DFT results

crystal  symmetry  case  functional  result
ordered Ge$_{0.5}$Si$_{0.5}$O$_{2}$  C222$_{1}$  temperature: 300  r²SCAN  phonon thermal conductivity κ$_{ph}$ in the direction where it is highest, from the Boltzmann equation with r2SCAN at 300 K 7.00 W m⁻¹ K⁻¹; average lattice thermal conductivity κ$_{L}$ at 300 K without isotope scattering (Boltzmann transport equation, r2SCAN) 5.10 W m⁻¹ K⁻¹; 4-phonon to total scattering rate ratio for heat-carrying modes (phonon BTE, r2SCAN, 300 K) 46.0 %; cutoff MFP giving half of the total lattice thermal conductivity at 300 K by the BTE with the r2SCAN meta-GGA 9.8 nm; r2SCAN phonon thermal conductivity in the a direction at 300 K from Boltzmann transport theory 3.88 W m⁻¹ K⁻¹; r2SCAN lattice thermal conductivity κ$_{L}$ in the b direction at 300 K from the phonon Boltzmann equation 4.35 W m⁻¹ K⁻¹
Sc2InS4  Fd-3m  -  r²SCAN  ⟨ε$_{2}$^inter⟩ (λ = 800–2500 nm) 4.4; ⟨σ$_{abs}$⟩/V over the 700–1350 nm band for a small sphere in H₂O 12.1 μm² per μm³; ⟨σ$_{abs}$⟩/V over the 400–700 nm band for a small sphere in H₂O 4.1 μm² per μm³
V$_{5}$S$_{8}$  C2/m  -  r²SCAN  reflectivity at 58.4 nm (TDDFT) 20.7 %; reflectivity at 30.4 nm (TDDFT) 0.10 %; TDDFT absorption depth at 58.4 nm 10.4 nm; TDDFT absorption depth at 30.4 nm 74.7 nm
LaAsF  Cmce  -  r²SCAN  cell volume per atom 21.8 Å³/atom
Na$_{4}$F  R$\bar{3}$m  -  r²SCAN  heat of formation -1.12 eV/atom
TlCu$_{2}$VTe$_{4}$  Cc  temperature: 600, bands: hse06, carriers: holes, doping: 19  perturbation theory (r²SCAN)  ε$_{∞}$ used in AMSET 11.4
Li$_{3}$Ti$_{5}$Co$_{3}$Ni$_{2}$Ge$_{5}$  I$\bar{4}$m2  -  r²SCAN  calculated minimum vertical gap between the valence and conduction bands 1.18 eV
CaYOs$_{4}$  P6$_{3}$mc  gap: HSE06  PBEsol, with independent particles  absorber thickness for OD = 3 at λ = 193 nm 52 nm; film RI at 193 nm 1.40; thin-film extinction coefficient (k) at λ = 193 nm 2.09